Simulation summary

At the DFT (PBEsol) level, YGe2 (P6/mmm) shows a N(E) within ~0.2 eV of EF of 0.455 states/eV per atom and an average vF of 6.991 10⁵ m/s.

At the HSE06 hybrid DFT level, trigonal UAs₂O₆ (P3̄m1) (remark: doubtful: it includes the strain energy of another functional's geometry) shows a formation enthalpy of -1.72 eV/atom.

At the OFR2 level, tetragonal YCo₂P₂ (P4/nmm) (keeping the YRh₂P₂ lattice) shows a N(E) within ~0.2 eV of EF of 0.548 states/eV per atom, a degree of spin polarisation around EF of -1.35 % and a largest local magnetic moment (spin contribution) of 0.827 μ_B.

At the r2SCAN meta-GGA level, CoCu3Al6 (P3m1) (-1.5% uniaxial strain along [1-100]) shows a N(E) within ~0.2 eV of EF of 0.174 states/eV per atom, a strain-induced change in total energy of 2.185 meV per atom and a σ (uniaxial, tension positive) of -3.292 GPa.

According to DFT-LDA, orthorhombic CoNiAgCu (Pmm2) has a bulk modulus B of 196 GPa.

According to MACE-MPA-0 (machine-learned potential), Ru7Ir (P-6m2) has a lowest zone-centre optic mode frequency (negative when imaginary) of 66.05 cm^-1.

At the rVV10 level, monoclinic C₂₂H₁₈N₂O₂S₄ (P2₁/c) (remark: without LO-TO splitting) shows an ω_max(Γ) of 3108 cm^-1.

At the PET-OMAD-S (machine-learned potential) level, trigonal HfNbCSb (P3̄m1) shows a formation enthalpy of -0.68 eV/atom.

At the PET-OMat-S (machine-learned potential) level, orthorhombic SrPdNiGa₅ (Imm2) shows an isotropic shear modulus μ (Hill approximation) of 30.86 GPa, an E_Hill of 80.63 GPa, a Poisson's ratio (Voigt–Reuss–Hill average) of 0.306, a longitudinal wave velocity of the polycrystalline aggregate of 4.058 km/s, a transverse elastic wave velocity in the polycrystal of 2.144 km/s and a Debye temperature ΘD from the average sound velocity of 269.4 K.

According to HSE06 hybrid DFT, spinel Ni₂GeO₄ has a largest local magnetic moment (spin contribution) of 1.712 μ_B. Experimentally, it has an ordered moment of 2.2 μB (cubic, for Ni, 4.2 K).

At the HISS+SOC level, orthorhombic MoPtGa (Cmmm) (uniaxially strained by +2% along [100]) shows a calculated energy gap of 0.00 eV.

According to HISS, monoclinic La₄Zn₄Al₃In (Pm) (uniaxially strained by -1.5% along [100]) has a calculated energy gap of 0.00 eV.

At the GW (G₀W₀@HSE06) level, trigonal In₄Ga₂P₅As (P3m1) (uniaxial ε_[11̄00] = +4.5%, ε⊥ = 0) shows a calculated direct band gap of 0.791 eV.

According to PET-MAD-S 1.6 (machine-learned potential), monoclinic Ti₂Nb₂C₃ (C2/m) has a lowest zone-centre optic mode frequency (negative when imaginary) of 199.1 cm^-1.

According to DFT (PBEsol), 2H-AlP ((0001) plane strained biaxially by -1.5%) has a calculated direct band gap of 2.556 eV. As measured, unstrained AlP (F-43m) has a smallest direct gap of 3.62 eV.

At the r2SCAN+rVV10 level, gray As (R-3m) (+1.2% biaxial strain in the (0001) plane) shows a strain-induced change in total energy of 2.765 meV per atom and an average in-plane stress (tensile positive) of 1.666 GPa.

At the DFT (PBEsol) level, monoclinic Sr₂Mg₂AgAu₃Zn₂ (C2) shows a formation enthalpy of -0.44 eV/atom.

According to r2SCAN meta-GGA, brownmillerite Sr₂In₂O₅ ((100) plane strained biaxially by +1.6%) has a me* of 0.31 m₀.

According to r2SCAN meta-GGA, tetragonal Lu₃Ru₂Al (P4/mmm) ((001) plane strained biaxially by -1.2%) has an atomic volume of 19.3 Å³/atom.

At the PET-OMat-S (machine-learned potential) level, monoclinic Cd₃S₂Te (Cm) ((001) plane strained biaxially by +4.5%) shows an atomic volume of 31.0 Å³/atom.

At the r2SCAN meta-GGA level, monoclinic NaLiMgZrSe₄ (P2/m) (uniaxially strained by -0.5% along [100]) shows a me* of 0.49 m₀.

At the r2SCAN meta-GGA level, monoclinic FeAuSb₄ (P2/m) ((001) plane strained biaxially by -1.5%) shows an atomic volume of 22.4 Å³/atom.

At the PET-OMat-S (machine-learned potential) level, triclinic Cd₄Hf₃SnO₁₂ (P1̄) (uniaxially strained by -1.5% along [001]) shows a strain-induced change in total energy of 2.155 meV per atom and a σ (uniaxial, tension positive) of -3.652 GPa.

At the DFT (PBEsol) level, orthorhombic HfTi₃Si₄ (Pmmm) (uniaxial ε_[100] = -3%, ε⊥ = 0) shows a strain-induced change in total energy of 10.03 meV per atom and a σ (uniaxial, tension positive) of -7.056 GPa.

According to DFT-LDA, PbSe (Amm2) (on the lattice of PbS) has a N(E) within ~0.2 eV of EF of 0.060 states/eV per atom.

According to GW (G₀W₀@r2SCAN), rhombohedral Cs₂Rb₂KCuSb₂ (R3̄m) (+2% equibiaxial strain in (101̄0), other strain components zero) has a calculated energy gap of 1.43 eV.

At the MS0 level, CaCo2Sn2 (I4/mmm) shows an atomic volume of 19.5 Å³/atom.

At the MS2 level, orthorhombic In₃Al₂B₃P₈ (P222) ((010) plane strained biaxially by +2%) shows an atomic volume of 18.8 Å³/atom.

According to r2SCAN meta-GGA, V3GaC (Cmcm) has an index of refraction n for 589 nm light of 3.426 and an index of refraction n for 193 nm light of 1.966.

According to DFT (PBEsol), trigonal CdHfN₂ (P3m1) (remark: doubtful) has an average high-frequency dielectric constant of 9.175 and an orientationally averaged refractive index in the long-wavelength limit of 3.029.

According to PET-OMat-S+D3(BJ) (machine-learned potential), trigonal Cd₅ZnSe₄Te₂ (P3m1) has a lowest zone-centre optic mode frequency (negative when imaginary) of 18.69 cm^-1.

According to PBEsol+D3(BJ), AgC2Se2O6F6 (P-1) (on the lattice of AgC2S2O6F6) has a N(E) within ~0.4 eV of EF of 0.163 states/eV per atom.